Simulation summary

[HSE06 on r2SCAN geometries] InGaZnO4 with an amorphous structure, O atom (bonded to 2 Ga and 1 Zn at 1.84 to 1.97 Å), non-defective cell, melt-quench realization 2 (remark: such values missed their lab check; a learned potential made the glass): ¹⁷O QCC (C_Q) = -4.96 MHz